Calculated properties

Formula & Case & Functional & Remark & Isotropic ⁶⁹Ga hyperfine coupling a [MHz] & Axial ⁶⁹Ga hyperfine coupling b (A∥ = a + 2b) [MHz] \\
\hline
wurtzite GaN & As_{Ga} defect, charge +1, spin 1/2, about C3v symmetry, nucleus: Ga with 4 N at 1.93 to 2.01 Å, 3.86 Å from the atom with the most spin, mean of 6 alike & PBEsol on HSE06 geometries & this charge is never the stable one; the isotropic part lacks core polarization & -4.13 & 0.37 \\